Simulation summary

Formula; Space group; Functional; Remark; Energy relative to the composition-weighted average of Zn3SeTe2 and Zn3SeS2 in their Cc forms [meV atom⁻¹]
Zn6Se2TeS3; P1, triclinic; HSE; doubtful: it includes the strain energy of another functional's geometry; 19.88